Computed values

At the r2SCAN level, rhombohedral CsN8Sb8Zr12 in R-3m, rhombohedral shows a magnetic moment of 0.0 μB per atom.
At the r2SCAN level, YFe11Si in Imm2 shows a crystal elongation from the Wulff construction of 1.01, a flatness of the crystal's equilibrium form of 1.02, an average surface energy of the equilibrium crystal shape of 2.09 J/m², an energy of formation for a particle 5 nanometres in size of 0.133 eV atom⁻¹ and a Wulff crystal sphericity of 0.97.
At the r2SCAN level, an isolated Te impurity in hexagonal close-packed Mg shows a Mg-site substitutional solution enthalpy of Te of -0.34 eV, a ΔH_sol(Te on Mg site) at saturation of 1.78 eV and a volume change per Te atom substituting for Mg of 6.5 Å3.
According to r2SCAN, monoclinic O7Sn2Ta2 in P21/c, monoclinic has a heat of formation of -2.4 eV atom⁻¹.
At the r²SCAN+rVV10 level, the trigonal Ca2MgSn3Te6(0001) surface in P-3m1, trigonal shows a specific surface energy of 0.4 J/m².
At the RPBE level, the hexagonal NiPRu(11-21) surface in P-62m, hexagonal shows an energy of nitrogen adsorption with the revised Perdew–Burke–Ernzerhof (RPBE) functional of 0.28 eV, an energy of oxygen adsorption with the revised Perdew–Burke–Ernzerhof (RPBE) functional of 0.66 eV and a DFT-RPBE ΔΔE_ads(N − O) of -0.38 eV.
According to r2SCAN, the tetragonal AlNi5P(101) surface in P4/mmm, tetragonal (non-spin-polarized) has a specific surface energy of 2.3 J/m².
According to r2SCAN, monoclinic BeGaN3Si in Cc, monoclinic has an electron band mass of 0.40 m_0.
According to r2SCAN, the tetragonal B2GeOs4ReTa2(110) surface in P4/mbm, tetragonal has a work function of 4.5 eV.
At the r2SCAN level, monoclinic C3HfZr2 in C2/m, monoclinic shows a G of 179 GPa and a Young's modulus E of 428 GPa.
According to LDA, hcp Al in P63/mmc, hexagonal (compare: elements) has a calculated Eg (LDA) of 0.00 eV. Measurements on Al (Fm-3m) find a band gap of 0 eV (a metal, no gap).
At the r²SCAN+rVV10 level, monoclinic BiKLiNaO4 in P2/c, monoclinic shows a calculated VBM–CBM gap of 1.8 eV.